First-principles data

Within DFT (PBE), Fe2CoNi (P2/m) (remark: doubtful: it includes the strain energy of another functional's geometry) is found to have an energy of formation of 0.04 eV/atom.
Eu2AgCuSb2 (P-6m2) was studied in MACE-MPA-0 (machine-learned potential), where its energy of formation equals -0.72 eV/atom.
Within PBE+U, Gd2NdRhGa10 (Pmmm) is found to have an energy of formation of -0.56 eV/atom.
Within PET-MAD-S 1.6 (machine-learned potential), Mg2PCl (P-6m2) is found to have an energy of formation of -1.13 eV/atom.
Within PET-OMat-S (machine-learned potential), Ir3Ru2PtSi3 (Amm2) is found to have an energy of formation of -0.36 eV/atom.
Within SevenNet-l3i5 (machine-learned potential), Zr5CuSn3 (P6_3/mcm) is found to have an energy of formation of -0.54 eV/atom.
Within DFT (PBE), InNa3O2 (Pmmm) is found to have an energy of formation of -0.93 eV/atom.
NiVS4 (P-6m2) was studied in PBE+D3(BJ), where its energy of formation equals -0.57 eV/atom.